Computed values

InN (F-43m), neutral N interstitial, 32-atom cell / PBEsol (remark: doubtful: the moment doesn't fit the electron count, so bands are partly filled on this k-mesh) / M_tot per cell 1.963 μB / largest local spin magnetic moment μ_spin 0.283 μB
4H-SiC, point defect N_{C} (site 2 of 2), x_N = 6.25% / LDA (remark: doubtful) / M_tot per cell 0.000 μB / largest local spin magnetic moment μ_spin 0.000 μB
Ga3AlO6 (R3, no. 146), point defect V_{Al}[0], 40-site supercell / PBE+D3(BJ) / M_tot per cell 3 μB / largest local spin magnetic moment μ_spin 0.420 μB
B1 CaSe, point defect Bi_{Ca}, sublattice concentration 1/16 / LDA (VWN) (remark: doubtful: the moment doesn't fit the electron count, so bands are partly filled on this k-mesh) / M_tot per cell 0.659 μB / largest local spin magnetic moment μ_spin 0.167 μB
LiAlS2 (R3m, no. 160), point defect V_{Al}[0], 28-site supercell / PBE+D3(BJ) / M_tot per cell 1 μB / largest local spin magnetic moment μ_spin 0.448 μB
Sc2InAl2N5 (R3m), neutral Al vacancy (site 1 of 2), 40-atom cell / PBEsol (remark: doubtful: the moment doesn't fit the electron count, so bands are partly filled on this k-mesh) / M_tot per cell 1.416 μB / largest local spin magnetic moment μ_spin 0.180 μB
YAlO3 (R32, no. 155), point defect Ca_{Y}, sublattice concentration 1/8 / r2SCAN / M_tot per cell 0.999 μB / largest local spin magnetic moment μ_spin 0.062 μB
Y2ScInN4 (Pmmm, no. 47), point defect Si_{N} (next to 2 In, 2 Sc and 2 Y), sublattice concentration 1/16 / LDA (remark: doubtful) / M_tot per cell 0.322 μB / largest local spin magnetic moment μ_spin 0.055 μB
CsRbNiF6 (F-43m, no. 216), point defect Ba_{Rb}, sublattice concentration 1/4 / PBEsol / M_tot per cell 1 μB / largest local spin magnetic moment μ_spin 0.179 μB
GaAlN2 (P3m1), Mn substituting for Al (site 1 of 2), 1 in 8 / HSEsol (remark: doubtful) / M_tot per cell 4 μB
InGaAlP3 (P3m1, no. 156), point defect Si_{P} (next to 1 Ga and 3 In), sublattice concentration 1/12 / PBEsol (remark: doubtful: the moment doesn't fit the electron count, so bands are partly filled on this k-mesh) / M_tot per cell 0.507 μB / largest local spin magnetic moment μ_spin 0.075 μB
Al2O3 (R-3, no. 148), point defect V_{Al}[0] (site 3 of 3), 40-site supercell / RPBE / M_tot per cell 3 μB / largest local spin magnetic moment μ_spin 0.356 μB
TiSn3O8 (C222, no. 21), point defect F_{i}[0], 36-site supercell / LDA / M_tot per cell 1 μB / largest local spin magnetic moment μ_spin 0.661 μB
Al3AsSb2 (P-4m2), neutral Sb vacancy (site 1 of 3), 24-atom cell / PBE (remark: doubtful) / M_tot per cell 0.333 μB / largest local spin magnetic moment μ_spin 0.022 μB
HfZrO4 (I41/a), Y substituting for Zr, 1 in 4 / SCAN / M_tot per cell 0.998 μB / largest local spin magnetic moment μ_spin 0.118 μB
HfZrS2Se2 (P3m1), As substituting for S (next to 3 Hf), under +1% of biaxial strain in the (0001) plane, 1 in 8 / PBE (remark: doubtful) / M_tot per cell 0.168 μB / largest local spin magnetic moment μ_spin 0.053 μB
Zn5S4Se (R3m, no. 160), point defect Li_{Zn} (site 2 of 5), x_Li = 5% / PBE (remark: doubtful: the moment doesn't fit the electron count, so bands are partly filled on this k-mesh) / M_tot per cell 0.556 μB / largest local spin magnetic moment μ_spin 0.077 μB
CsAlO2 (Fd-3m, no. 227), point defect Zn_{Al}, sublattice concentration 1/8 / LDA / M_tot per cell 1 μB / largest local spin magnetic moment μ_spin 0.151 μB
NaYF4 (R-3m, no. 166), point defect Ti_{Y}, sublattice concentration 1/4 / LDA / M_tot per cell 1 μB / largest local spin magnetic moment μ_spin 0.805 μB
Ga2Al4PAs5 (Cm, no. 8), point defect V_{Al}[0] (site 4 of 4), 36-site supercell / r2SCAN (remark: doubtful) / M_tot per cell 0.260 μB / largest local spin magnetic moment μ_spin 0.043 μB
TiCoSb (R3m), Fe substituting for Co, under -2% of biaxial strain in the (111) plane (on the ordered crystal's own axes), 25% Fe / PBE (remark: doubtful: the moment doesn't fit the electron count, so bands are partly filled on this k-mesh) / M_tot per cell 0.609 μB / largest local spin magnetic moment μ_spin 0.539 μB
CaH2O2 (P-3m1), P substituting for O, 1 in 12 / r2SCAN+D3(BJ) / M_tot per cell 0.999 μB / largest local spin magnetic moment μ_spin 0.384 μB
Al6PAs5 (P3m1, no. 156), point defect V_{As}[0] (site 1 of 5), 36-site supercell / LAK / M_tot per cell 1 μB / largest local spin magnetic moment μ_spin 0.088 μB
MgMnMo2N4 (P-3m1, no. 164), point defect Cu_{Mg}, sublattice concentration 1/4 / r2SCAN (remark: doubtful) / M_tot per cell 10.8 μB